| Formula | Space group | Case | Theory | N(E) within ~0.2 eV of E_F [states/eV per atom] |
|---|---|---|---|---|
| Sr5Ba | P4/mmm | on the lattice of Sr5Ca | WC | 1.097 |